First-principles data

a BiCa2Na3O6(0 0 1) slab (space group Fddd, #70) (10.0 Å film) was studied in LAK (remark: doubtful: it includes the strain energy of another functional's geometry), where its γ_surf equals 1.1 J/m².

The (101) surface of Ti4CoSn (space group P4/mcc) (4.0 Å film) was studied in GGA-PBEsol, where its γ_surf equals 1.7 J/m².

Within rMS-RPBEl, an InPtY2(1 1 0) slab (space group P4/mmm, #123) (5.0 Å film) (remark: doubtful: it includes the strain energy of another functional's geometry) is found to have a γ_surf of 0.9 J/m².

a MoTa3(0 0 1) slab (space group Imma, #74) (9.2 Å film) was studied in HSE (remark: doubtful: it includes the strain energy of another functional's geometry), where its γ_surf equals 2.7 J/m².